DFT results

Zn5ZrHf4 in P4/mmm, #123 by r²SCAN -> interband ε_2 at 0.5 eV 42, interband ε_2 at 0.75 eV 38, interband ε_2 at 1 eV 30, interband ε_2 at 1.25 eV 24, interband ε_2 at 1.5 eV 27, interband ε_2 at 2 eV 27
TiNbAu4 in P4/mmm by r²SCAN -> interband ε_2 at 3 eV 8.7, interband ε_2 at 5 eV 9.7
Y8P3Te4S in R-3m, #166 by r²SCAN+rVV10 -> interband ε_2 at 0.5 eV 20, interband ε_2 at 0.75 eV 17, interband ε_2 at 1 eV 5.4, interband ε_2 at 1.25 eV 2.6, interband ε_2 at 1.5 eV 2.1, interband ε_2 at 2 eV 8.3
RhNi2FeN in P4/mmm, #123 by r²SCAN -> interband ε_2 at 3 eV 14, interband ε_2 at 5 eV 7.5
PtPd5Sc6 in Immm, #71 by r²SCAN -> interband ε_2 at 0.5 eV 21, interband ε_2 at 0.75 eV 12, interband ε_2 at 1 eV 15, interband ε_2 at 1.25 eV 9.4, interband ε_2 at 1.5 eV 6.9, interband ε_2 at 2 eV 4.9
MgIn9Bi2 in P4/mmm by r²SCAN -> interband ε_2 at 3 eV 7.3, interband ε_2 at 5 eV 1.5
Nb3HfMg4N8 in R-3m, #166 by r²SCAN -> interband ε_2 at 3 eV 8.5, interband ε_2 at 5 eV 3.5
Sn3ZnPd4Ba2 in P-4m2, #115 by r²SCAN -> interband ε_2 at 3 eV 6.3, interband ε_2 at 5 eV 5.4
CaB4 in P4/mbm by r²SCAN -> interband ε_2 at 3 eV 5.2, interband ε_2 at 5 eV 7.9
Pt3Ge in I4/mcm, #140 by r²SCAN -> interband ε_2 at 0.5 eV 51, interband ε_2 at 0.75 eV 39, interband ε_2 at 1 eV 30, interband ε_2 at 1.25 eV 30, interband ε_2 at 1.5 eV 37, interband ε_2 at 2 eV 31
AuRu4Zr5 in P4/mmm, #123 by r²SCAN -> interband ε_2 at 0.5 eV 56, interband ε_2 at 0.75 eV 52, interband ε_2 at 1 eV 37, interband ε_2 at 1.25 eV 32, interband ε_2 at 1.5 eV 26, interband ε_2 at 2 eV 20
Os2SrP2 in I4/mmm, #139 by r²SCAN -> interband ε_2 at 0.5 eV 8.3, interband ε_2 at 0.75 eV 15, interband ε_2 at 1 eV 16, interband ε_2 at 1.25 eV 13, interband ε_2 at 1.5 eV 14, interband ε_2 at 2 eV 10
Y4TeSe3 in Pm-3m, #221 by r²SCAN+rVV10 -> interband ε_2 at 0.5 eV 6.4, interband ε_2 at 0.75 eV 3.2, interband ε_2 at 1 eV 2.3, interband ε_2 at 1.25 eV 2.0, interband ε_2 at 1.5 eV 2.0, interband ε_2 at 2 eV 1.6
Ni4DyB in P6/mmm, #191 by r²SCAN -> interband ε_2 at 3 eV 11, interband ε_2 at 5 eV 7.0
Mn3Ga in P4mm by r²SCAN -> interband ε_2 at 0.5 eV 91, interband ε_2 at 0.75 eV 52, interband ε_2 at 1 eV 48, interband ε_2 at 1.25 eV 32, interband ε_2 at 1.5 eV 21, interband ε_2 at 2 eV 20
Zn2Au2Mg2Ca in R-3m, #166 by r²SCAN -> interband ε_2 at 0.5 eV 66, interband ε_2 at 0.75 eV 31, interband ε_2 at 1 eV 25, interband ε_2 at 1.25 eV 24, interband ε_2 at 1.5 eV 15, interband ε_2 at 2 eV 6.7